Simulation summary

compound, symmetry, case, functional, D(E) averaged from about 0.2 eV below to about 0.2 eV above EF [states/eV per atom]
In2AlSb3, Cm, -, v2-sregTM, 0.406
TiAuAl, -, "thin film exposing the (11-20) face, ~9 Å thick", r²SCAN, 0.926